First-principles data

a free-standing (011) film of 4 cation layers cut from monoclinic (P21/c) HfO2, bare by PBEsol on r2SCAN+rVV10 geometries (remark: not checked against measurements) => specific surface energy (mean of both faces) 1.6 J m⁻², ΔE vs. bulk monoclinic (P21/c) 909.9 meV per cation, vacuum-level difference ΔE_vac between the two sides (absolute value) 0.00 eV
a free-standing (010) film of 12 cation layers cut from monoclinic (P21/c) ZrO2, bare by one-shot HSE06 on r2SCAN+rVV10 orbitals and geometries (remark: not checked against measurements) => specific surface energy (mean of both faces) 1.3 J m⁻², ΔE vs. bulk monoclinic (P21/c) 184.0 meV per cation
polar o-phase (Pca21) Hf0.5Zr0.5O2 (110) film with 8 layers of metal ions and vacuum on both sides, polar axis: c, cation order: alternating Hf/Zr planes, added O (as peroxide): 3 per face per 37 Å² cell by LDA on r2SCAN+rVV10 geometries (remark: not checked against measurements) => specific surface energy (mean of both faces, relative to the crystal and free O2 at 0 K) 1.9 J m⁻², energy with respect to the bulk monoclinic (P21/c) phase and isolated O2 at 0 K 589.7 meV per cation, bulk energy of the parent phase with respect to monoclinic P21/c bulk 43.9 meV per cation, ΔE_rxn for bare film + O2 → surface peroxide, per O added (negative if exothermic) 0.089 eV, vacuum-level difference ΔE_vac between the two sides (absolute value) 0.35 eV